Crystal; Case; Theory; Remark; Result
amorphous oxide of In and Zn in the atomic ratio 1:1; "In atom (neighbours O at 2.06, 2.07, 2.16, 2.23 and 2.31 Å; nearest metal Zn at 3.20 Å; 3.67 Å from the defect) at an O vacancy (charge +2; the missing O was bonded to 2 In and 2 Zn; nearest metals Zn at 2.1 Å, Zn at 2.2 Å, In at 2.3 Å, In at 2.8 Å and In at 3.3 Å)"; LAK on r2SCAN geometries; "such values missed their lab check, which had only other elements; a learned potential made the glass"; "C_Q(¹¹⁵In) 236 MHz; quadrupole asymmetry parameter η 0.60"
amorphous oxide of In and Ga in the atomic ratio 3:1; In atom (bonded to 5 O at 2.03 to 2.23 Å), pristine structure from quench run 5; HSE06 on r2SCAN geometries; "such values missed their lab check, which had only other elements; a learned potential made the glass; the sign means little, as η is near 1"; C_Q(¹¹⁵In) -265 MHz
a-In–Ga–Zn–O with cation ratio In:Ga:Zn = 3:2:1; "In atom (bonded to 5 O; to 6 O without the defect; 2.48 Å from the defect) at an O vacancy (charge +2; the missing O was bonded to 3 In and 1 Ga; nearest metals In at 2.3 Å, In at 2.4 Å, Ga at 2.4 Å, In at 2.5 Å and Ga at 3.7 Å)"; LAK on r2SCAN geometries; "such values missed their lab check, which had only other elements; a learned potential made the glass"; C_Q(¹¹⁵In) 273 MHz
amorphous In-Ga oxide (In:Ga = 2:1); "In atom (bonded to 6 O; 3.99 Å from the defect) at an O vacancy (charge +2; the missing O was bonded to 3 In; nearest metals In at 2.2 Å, In at 2.3 Å, In at 2.5 Å, In at 3.4 Å and In at 3.4 Å)"; r²SCAN; "such values missed their lab check, which had only other elements; a learned potential made the glass"; "C_Q(¹¹⁵In) -200 MHz; quadrupole asymmetry parameter η 0.62"
amorphous oxide of In and Ga in the atomic ratio 1:1; In atom (bonded to 6 O at 2.09 to 2.24 Å), pristine structure from quench run 5; r²SCAN; "such values missed their lab check, which had only other elements; a learned potential made the glass"; "C_Q(¹¹⁵In) -165 MHz; quadrupole asymmetry parameter η 0.29"
amorphous oxide of In and Zn in the atomic ratio 5:1; In atom (bonded to 6 O at 2.17 to 2.30 Å), pristine structure from quench run 6; r²SCAN; "such values missed their lab check, which had only other elements; a learned potential made the glass"; "C_Q(¹¹⁵In) 170 MHz; quadrupole asymmetry parameter η 0.72"
amorphous oxide of In and Zn in the atomic ratio 2:1; "In atom (bonded to 6 O; 2.83 Å from the defect) at interstitial H (charge -1; as a hydroxyl; nearest metals In at 2.4 Å, In at 2.5 Å, Zn at 2.6 Å, In at 2.7 Å and In at 2.8 Å)"; HSE06 on r2SCAN geometries; "such values missed their lab check, which had only other elements; a learned potential made the glass; it may ionize in a larger cell; metals trap two of the electrons, and in HSE06 such forms are almost never as stable as charge +1; includes a lasting rearrangement of the glass"; C_Q(¹¹⁵In) 168 MHz
In2O3 in the amorphous state; In atom (bonded to 6 O at 2.06 to 2.47 Å), pristine structure from quench run 5; HSE06 on r2SCAN geometries; "such values missed their lab check, which had only other elements; a learned potential made the glass"; C_Q(¹¹⁵In) 283 MHz